Formula & System & Functional & Result \\
\hline
gaseous VO & name: vanadium monoxide & ωB97X-D3(BJ) & internuclear separation R(V–O) 1.566 angstrom \\
gaseous VOBr3 & - & PBE0-D3(BJ) & d_V-O (central atom-ligand bond) 1.539 angstrom; d_V-Br (central atom-ligand bond) 2.276 angstrom; IAO partial charge of the central V atom 1.12 e; QTAIM charge on the central V 1.91 e \\